First-principles data

Formula & Space group & System & Theory & Remark & Result & experiment \\
\hline
Ga$_2$Al$_3$As$_5$ & Imm2 & - & SevenNet-0 (machine-learned potential) & - & volume 23.6 Å^3/atom & - \\
zinc-blende GaP & F-43m & Pb substituting for Ga, 1 in 16 & PBE & - & unit-cell edge length a 5.558 Å; mean dopant-site bond length (CN = 4) 2.674 Å; ΔV$_{atom}$/V$_{atom}$ 3.085 % & - \\
In2AlSb2As & Imm2 & - & PBEsol & doubtful: the gap is so narrow that the bands may be crossed or inverted & computed E$_g$ 0.02 eV & - \\
ScGaO3 & C2/m & - & PBE & - & computed E$_g$ 3.51 eV & - \\
NbSi$_3$C$_4$ & R3m & - & PET-MAD-S 1.6 (machine-learned potential) & - & formation energy from the elements -0.16 eV/atom & - \\
Ti$_3$Ta$_3$Ru$_4$Cu$_2$(10-10) slab & P-3m1 & 3.8 Å thick & r2SCAN & - & computed E$_g$ 0.00 eV & - \\
PdNi$_3$(110) slab & Pmmm & 4.1 Å thick & PBEsol & - & average nearest-neighbor distance ⟨d$_{NN}$⟩ 2.429 Å; film thickness (nucleus to nucleus) 2.249 Å; shortest interatomic distance 2.389 Å & - \\
Cd2SeTe & P3m1 & (11-20) surface, 8.9 Å film & r2SCAN & - & conduction band minimum below the vacuum level 3.93 eV & - \\
LiPd$_2$Cu(110) slab & Fm-3m & 8.5 Å thick & r2SCAN & doubtful & mean density of states in a window of roughly ±0.2 eV centred on E$_F$ 0.461 states/eV per atom & - \\
LaPd2As2 & I4/mmm & (100) surface, 12.7 Å film & PBE & - & mean density of states in a window of roughly ±0.2 eV centred on E$_F$ 0.378 states/eV per atom & - \\
A15 V$_3$Al & - & $\mathrm{Si_{Al}}$, 1 in every 8 substituted & PBE & - & net μ$_{spin}$ per cell 3.802 μB; highest spin magnetic moment among all atomic sites 0.146 μB & - \\
LiNbO3-type manganese metastannate & - & $\mathrm{Bi_{Sn}}$, 1 in every 8 substituted & PW91 & doubtful & mean density of states in a window of roughly ±0.4 eV centred on E$_F$ 0.189 states/eV per atom; spin polarisation in the vicinity of the Fermi level -30.68 % & - \\
HfWVIrO8 & Pmmm & - & LDA & doubtful & formation energy from the elements -2.57 eV/atom & - \\
Sn2S3Se & Cm & sheet, 2 layers & PBE+D3(BJ) & - & average nearest-neighbor distance ⟨d$_{NN}$⟩ 2.607 Å; thickness excluding van der Waals radii 9.015 Å; average interlayer distance d 5.897 Å & - \\
CsK$_3$Cl$_4$ & Pm-3m & neutral $\mathrm{K_{Cs}}$, pure-element reservoirs, 32-atom supercell & PBEsol & doubtful: it includes the strain energy of another functional's geometry & E$_f$ -0.06 eV & - \\
BiInSe$_2$Te & R3m & two-dimensional crystal, 1 ML & optB88-vdW & - & computed E$_g$^dir 1.159 eV & - \\
MnFe$_3$ & R-3m & - & r2SCAN & - & net spin moment 1.99 μ_B/atom & - \\
In$_2$Al$_2$BAs$_5$ & Cm & - & PET-MAD-S 1.6+D3(BJ) (machine-learned potential) & - & Hill-averaged shear modulus G$_H$ 39.54 GPa; E$_{Hill}$ 99.88 GPa & - \\
Ag3Cu3In2 & Pmm2 & Cd substituting for In (site 2 of 2), 12.5% Cd & PBEsol & - & mean density of states in a window of roughly ±0.4 eV centred on E$_F$ 0.262 states/eV per atom & - \\
Li$_2$AgSn$_2$(001) slab & I4$_1$/amd & 5.0 Å thick & PBE+D3(BJ) & - & mean density of states in a window of roughly ±0.2 eV centred on E$_F$ 0.643 states/eV per atom & - \\
orthorhombic Ag$_3$Sn & - & - & PBEsol & - & mean density of states in a window of roughly ±0.4 eV centred on E$_F$ 0.282 states/eV per atom & - \\
Li$_2$ZnGe & F-43m & $\mathrm{In_{Zn}}$, 1 in every 8 substituted & rev-vdW-DF2 & doubtful: it includes the strain energy of another functional's geometry & ΔE$_{sub}$ 1.12 eV & - \\
zincblende aluminum arsenide(110) slab & - & 10.1 Å thick & PBE0@PBE & - & conduction band minimum below the vacuum level 4.05 eV & AlAs (F-43m): electron affinity = 3.5 eV (approximate value) \\
GaAl$_2$As$_2$Sb(010) slab & Cm & 4.2 Å thick & PBE & - & γ$_{surf}$ 0.47 J m-2 & - \\